Calculated properties

| formula | symmetry | case | functional | result |
|---|---|---|---|---|
| 3R-GaCuO2 | - | Mn at the Cu position, 14.3% Mn doping | DFT (r2SCAN) | net spin magnetization integrated over the cell 4.074 μB; maximum local spin moment 3.625 μB |
| Ir6RuV | P4/mmm | - | hybrid DFT (HSE06) | DOS within ~0.4 eV of EF 0.640 states/eV per atom |
| Al2Ga2AsSb3 | C2 | Te at the As position, 1-in-4 replacement | hybrid DFT (HSE06) | theoretical max. energy gap near EF 1.249 eV; theoretical E_gap (HOMO-LUMO) 0.000 eV |
| Cu2PdHf2 | P4/mbm | Ag at the Pd position, 1-in-6 replacement | hybrid DFT (HSE06) | DOS within ~0.4 eV of EF 0.597 states/eV per atom |